Computed values

crystal, symmetry, case, method, remark, result
orthorhombic SnGe3C, No. 44, -, r2SCAN meta-GGA, -, atomic volume 18.7 Å³/atom
rhombohedral NiCo2HfO6, No. 146, "biaxial ε_∥ = +0.8%, (0001) plane", DFT (PBEsol), -, cell length a 5.018 Å; c-axis lattice parameter 13.15 Å; crystallographic density D_x 7.834 g cm⁻³; ⟨d_NN⟩ 1.929 Å; shortest bond length from Co to its first coordination sphere 1.905 Å; longest Co–X distance (X = first-shell neighbor) 1.983 Å
tetragonal Mn2Fe3Pt2Ni3, No. 123, -, N12, not the ground state, theoretical VBM–CBM gap 0.00 eV
monoclinic Au2AgCu2Sn2, No. 12, -, DFT-LDA, doubtful, average DOS within approximately ±0.2 eV of the Fermi level 0.312 states/eV per atom
cubic BaVO3, -, under uniaxial strain of +1.5% in the [111] direction, LAK, -, average DOS within approximately ±0.2 eV of the Fermi level 0.303 states/eV per atom; spin polarisation in the vicinity of the Fermi level 99.92 %
orthorhombic SnTe3, No. 59, -, r2SCAN+rVV10, -, average DOS within approximately ±0.2 eV of the Fermi level 0.559 states/eV per atom
rhombohedral Cs2SrTe2O8, No. 166, -, SevenNet-l3i5 (machine-learned potential), without LO-TO splitting, highest optical phonon frequency at Γ 809 cm^-1
tetragonal MgZrZn, No. 129, -, DFT (PBEsol), without LO-TO splitting, highest optical phonon frequency at Γ 237 cm^-1
Ru4Ni5Pt, Amm2, -, PET-OMat-S (machine-learned potential), without LO-TO splitting, highest optical phonon frequency at Γ 250 cm^-1
orthorhombic Cd8SeTe7, No. 25, at the lattice parameters of Hg8SeTe7, LAK, -, CBM effective mass 0.10 m_e
monoclinic ZrW2MoSi4, No. 12, -, DFT-LDA, -, average DOS within approximately ±0.2 eV of the Fermi level 0.546 states/eV per atom
monoclinic CuBiTe, No. 15, -, r2SCAN meta-GGA, -, heat of formation -0.01 eV/atom
monoclinic Zr4FeNiBi2, No. 6, -, HSE06 hybrid DFT, -, atomic volume 20.7 Å³/atom
monoclinic KRbCd2Ir2Cl12, No. 5, -, PET-OMat-S (machine-learned potential), -, heat of formation -1.23 eV/atom
hexagonal Ni8CuAu3, No. 187, -, PET-OMat-S (machine-learned potential), -, elastic stiffness constant C11 211.6 GPa; elastic stiffness constant C12 229.1 GPa; elastic stiffness constant C13 68.23 GPa; elastic stiffness constant C33 353.6 GPa; elastic stiffness constant C44 4.91 GPa
Ba2CoNiSb2, P-6m2, -, MACE-MPA-0 (machine-learned potential), -, elastic stiffness constant C44 20.93 GPa; polycrystalline Poisson's ratio ν (Hill average) 0.312; v_L (polycrystal) 3.420 km/s; polycrystalline transverse sound velocity 1.788 km/s; Debye temperature from elastic constants 193.9 K